{"formula": "BiSb₃S₃Te₃", "case": "magnesium dopant on a bismuth site in a sheet, sublattice concentration 1/4", "xc": "r2SCAN", "remark": "doubtful: this method may have relaxed the cell to another structure than the given one", "work function [eV]": 5.54}
{"formula": "ZrTi2VN4", "sg": "R-3m", "case": "(11-20) surface, 6.0 Å film", "xc": "HSE06", "work function [eV]": 2.94}
{"formula": "Sc₅SbSe₅(100) surface", "sg": "C2/m", "case": "slab thickness = 17.3 Å", "xc": "HSE06", "remark": "doubtful", "work function [eV]": 3.63}
{"formula": "Ti2MoAl3", "case": "(100) film, about 8 Å thick (on the ordered crystal's own axes)", "xc": "LDA", "work function [eV]": 4.37}
{"formula": "HfTa₄Nb₅(110) surface", "sg": "P4/mmm", "case": "slab thickness = 9.3 Å", "xc": "HSE06", "work function [eV]": 4.77}
{"formula": "CrFe5Al4", "sg": "P4/mmm", "case": "(110) surface, 8.0 Å film", "xc": "r2SCAN", "remark": "doubtful", "work function [eV]": 4.33}
{"formula": "Sr2Ag2Ge", "case": "(010) film, about 12 Å thick (on the ordered crystal's own axes), with Zn for the outermost Ag", "xc": "PBEsol", "work function [eV]": 2.88}
{"formula": "Mg₃Au₂In(101) surface", "sg": "P4/mmm", "case": "slab thickness = 9.5 Å", "xc": "LDA", "work function [eV]": 4.13}
{"formula": "NbAlC(110) surface", "sg": "P4/nmm", "case": "slab thickness = 6.6 Å", "xc": "PBEsol", "work function [eV]": 3.80}
{"formula": "La2NiAgZn", "sg": "P21/m", "case": "(001) surface, 20.7 Å film", "xc": "HSE06", "work function [eV]": 2.88}
{"formula": "vanadium diselenide", "case": "neutral missing selenium atom in a sheet, 36-atom supercell", "xc": "PBEsol", "work function [eV]": 5.33}
{"formula": "Mn2Rh3Ge", "sg": "P-3m1", "case": "(11-20) surface, 6.4 Å film", "xc": "HSE06", "work function [eV]": 4.47}